At the DFT-PBE level, Ti substituting for Y in YAlO3 in R32 (12.5% Ti) shows a computed largest spacing between adjacent energy levels near the Fermi level of 2.920 eV and a computed occupied-unoccupied gap of 0.785 eV.